DFT results

[MACE-MPA-0 (machine-learned potential)] monoclinic AlCu5 (space group P2/m, #10): energy of formation = -0.1 eV per atom
[PBEsol] monoclinic CNNbTa (space group Pm, #6): energy of formation = -0.8 eV per atom
[LDA] Mo2P2O (space group R-3m): energy of formation = -0.5 eV per atom
[PET-OMAD-S (machine-learned potential)] rhombohedral PdPt3Si3SnTi4 (space group R3m, #160): energy of formation = -0.9 eV per atom
[SevenNet-l3i5 (machine-learned potential)] monoclinic ordered Mg0.4Cd0.6Se0.2Te0.8 (space group Cm, #8): energy of formation = -0.7 eV per atom
[PBEsol] hexagonal ClTeY (space group P63mc, #186): energy of formation = -1.7 eV per atom
[PBEsol] tetragonal Cu2LaSi2 (space group I4/mmm, #139): energy of formation = -0.6 eV per atom
[SevenNet-l3i5 (machine-learned potential)] monoclinic ordered ScIn0.5Ga0.5Si2O7 (space group C2, #5): energy of formation = -2.7 eV per atom
[r2SCAN] orthorhombic OPb2S (space group Pmc21, #26) (remark: doubtful: it includes the strain energy of another functional's geometry): energy of formation = -0.8 eV per atom
[MACE-MPA-0 (machine-learned potential)] trigonal Cl3Fe (space group P312, #149) (remark: doubtful: it includes the strain energy of another functional's geometry): energy of formation = -0.8 eV per atom [measured: Cl3Fe (molysite, R-3): formation enthalpy -95.8 kcal/mol]
[r²SCAN+SOC] NaCl-type CHf: energy of formation = -1.1 eV per atom [measured: formation enthalpy -225.9 kJ/mol (cubic, 298 K)]
[PW91] Zr2Te3Se, sheet (remark: doubtful: it includes the strain energy of another functional's geometry): energy of formation = -1.0 eV per atom
[PBEsol] monoclinic Cd6S2Se3Te (space group Cm, #8): energy of formation = -0.5 eV per atom
[PBEsol] tetragonal ordered TiTa0.5Nb0.5Ru2 (space group P4/mmm, #123): energy of formation = -0.5 eV per atom
[PBE] alpha-Al2S3 (space group P61): energy of formation = -1.1 eV per atom [measured: formation enthalpy -724 kJ/mol, or -1.501 eV/atom (single crystal, 298 K)]
[PET-OMat-S (machine-learned potential)] BiVP2Br2 (space group Pm), sheet, 1 layer (remark: doubtful: it includes the strain energy of another functional's geometry): energy of formation = -0.2 eV per atom